Simulation summary

formula & method & remark & E$_{TS}$ − E$_{IS}$, with the reactants adsorbed separately as the initial state [eV] \\
\hline
CCHCH(O)CHCC + O → CCHCH(O)CCC + OH reaction with all species adsorbed on Ru(10$\bar{1}$1) & r2SCAN+rVV10//rev-vdW-DF2 & the same calculation in rev-vdW-DF2 missed its lab check; the barrier may be too low, as DFT didn't follow the whole path & 1.86 \\
H$_{2}$O* + O* → 2 OH* on the Rh(211) surface & optB88-vdW//rev-vdW-DF2 & the same calculation in rev-vdW-DF2 missed its lab check; the barrier may be too low, as DFT didn't follow the whole path; a lower minimum lies just before the saddle & 0.06 \\
c-[CH(O)CHCH$_{2}$CHCHCH]* + O* → c-[CCH(O)CHCH$_{2}$CHCH]* + OH* on Ir(211) & optB88-vdW//rev-vdW-DF2 & the same calculation in rev-vdW-DF2 missed its lab check & 1.63 \\
the reaction CH3C(CH2)CH3* + O* → CH3C(CH2)CH2* + OH* on Mo(111) & optB88-vdW//rev-vdW-DF2 & the same calculation in rev-vdW-DF2 missed its lab check & 0.78 \\